surface reaction Rh(CH2CHCH2)(CO)2(ads) → Rh(CH2CHCH2)(CO)(ads) + CO(ads) on CH2CHCH2-covered Rh(111) (2.0 CH2CHCH2 per nm²), slab area 1.01 × 10⁻¹⁴ cm² per cell by RPBE//rev-vdW-DF2 (remark: no saddle, as the path falls straight to the products; the top lies below the separated reactants or products) => top of the proposed energy profile, referenced to the adsorbed reactant -0.01 eV, Ea,app along the proposed path (gas-phase reactant as reference) -1.23 eV
reaction AlH3(N(CH3)3)* → AlH3* + N(CH3)3* on Mo(110) precovered with 3.6 N(CH3)2 per nm², slab area 1.12 × 10⁻¹⁴ cm² per cell by optB88-vdW//rev-vdW-DF2 (remark: the same calculation in rev-vdW-DF2 missed its lab check on clean surfaces' barriers; the layer rearranges into a higher form than its reference, and a lower one may exist; it may split as it lands; no saddle, and the path may rise further) => top of the proposed energy profile, referenced to the adsorbed reactant 1.74 eV
the reaction AlH2(Me-amd)* → AlH(Me-amd)* + H* on Al/Cu-terminated θ-CuAl2(101), Me-amd: N,N'-dimethylacetamidinate by RPBE//rev-vdW-DF2 (remark: no saddle, as the path falls straight to the products) => top of the proposed energy profile, referenced to the adsorbed reactant 0.03 eV, Ea,app along the proposed path (gas-phase reactant as reference) -0.22 eV
surface reaction Ir(CH2CHCH2)3(ads) → Ir(CH2CHCH2)2(ads) + CH2CHCH2(ads) on CO-covered Ir(111) (5.6 CO per nm²), slab area 1.61 × 10⁻¹⁴ cm² per cell by RPBE//rev-vdW-DF2 (remark: the barrier may be too high, as the path starts above the reactants' lowest state; no saddle was found on the path; the reactant is unbound in this method, so this means little) => top of the proposed energy profile, referenced to the adsorbed reactant 0.97 eV
elementary step AlH(CH3)2Cl* + * → AlH(CH3)Cl* + CH3* on Al-terminated NiAl(100) by rev-vdW-DF2 (remark: this method missed its lab check; a bond is so stretched that an adsorbate may be little more than its pieces; the path may not begin at the reactant's pose; no saddle, as the path falls straight to the products; the top lies below the separated reactants or products) => top of the proposed energy profile, referenced to the adsorbed reactant -0.03 eV
SiBr2I2* → SiBr2I* + I* on Si-terminated TiSi(210) (b < c < a) by r2SCAN+rVV10//rev-vdW-DF2 (remark: the same calculation in rev-vdW-DF2 missed its lab check; an adsorbate has partly split; it probably has a faster way to split; no saddle, as the path falls straight to the products; further bonds break past the saddle) => top of the proposed energy profile, referenced to the adsorbed reactant 0.11 eV
reaction Ru(Me-amd)2(CO)2* → Ru(Me-amd)2(CO)* + CO* on Ru(0001) precovered with 1.9 Me-amd per nm², 1.59 nm² cell, Me-amd: N,N'-dimethylacetamidinate by optB88-vdW//rev-vdW-DF2 (remark: the same calculation in rev-vdW-DF2 missed its lab check on clean surfaces' barriers; no saddle, as the path falls straight to the products) => top of the proposed energy profile, referenced to the adsorbed reactant 0.20 eV, Ea,app along the proposed path (gas-phase reactant as reference) -3.40 eV
SiH2I2* → SiH2I* + I* elementary reaction on Si-terminated CoSi2 ((111) facet) with 3.4 ethylcyclopentadienyl groups per nm² preadsorbed, slab area 1.49 × 10⁻¹⁴ cm² per cell by optB88-vdW//rev-vdW-DF2 (remark: the same calculation in rev-vdW-DF2 missed its lab check on clean surfaces' barriers; the layer has a lower arrangement that the search missed; a lower path may have been missed; no saddle, and the path may rise further) => top of the proposed energy profile, referenced to the adsorbed reactant 2.16 eV, Ea,app along the proposed path (gas-phase reactant as reference) 1.50 eV
the reaction Al(C2H5)2Br* → Al(C2H5)Br* + C2H5* on Al-terminated D023-ZrAl3(110) by r2SCAN+rVV10//rev-vdW-DF2 (remark: the same calculation in rev-vdW-DF2 missed its lab check; no saddle, as the path falls straight to the products) => top of the proposed energy profile, referenced to the adsorbed reactant 0.04 eV, Ea,app along the proposed path (gas-phase reactant as reference) -1.78 eV
reaction SiH3N(CH3)2* → N(CH3)2* + SiH3* on Si-terminated C54-TiSi2(111) precovered with 3.7 N(CH3)2 per nm², slab area 1.36 × 10⁻¹⁴ cm² per cell by RPBE//rev-vdW-DF2 (remark: an adsorbed state may be short-lived; it may split as it lands; the layer rearranges into a higher form than its reference, and a lower one may exist; the barrier may be far too high, as the top wasn't joined to the reactant; no saddle, as the path falls straight to the products; the reactant is unbound in this method, so this means little) => top of the proposed energy profile, referenced to the adsorbed reactant 1.89 eV
the reaction Pt(CH3)3(Cp)* → Pt(cyclo[CCHCHCHCH])(CH3)3* + H* on Si-terminated PtSi(011) (axes b < a < c) precovered with 15.8 Si per nm², 1.58 nm² cell by optB88-vdW//rev-vdW-DF2 (remark: the same calculation in rev-vdW-DF2 missed its lab check on clean surfaces' barriers; the search may have missed a lower arrangement of the layer; the barrier may be far too high, as the top wasn't joined to the reactant; no saddle, as the path falls straight to the products) => top of the proposed energy profile, referenced to the adsorbed reactant 0.70 eV, Ea,app along the proposed path (gas-phase reactant as reference) -0.08 eV
reaction Al(CH3CH(CH2)CH3)3* → Al(CH3CH(CH2)CH3)2* + CH3CH(CH2)CH3* on Al/Sc-terminated Al3Sc(111) precovered with 10.3 Sc per nm², slab area 2.03 × 10⁻¹⁴ cm² per cell by RPBE//rev-vdW-DF2 (remark: the surface itself rearranges; no saddle was found on the path) => top of the proposed energy profile, referenced to the adsorbed reactant 0.17 eV, Ea,app along the proposed path (gas-phase reactant as reference) -1.43 eV, ΔE_max of the proposed path (covered − clean surface, gas-phase reference) -2.11 eV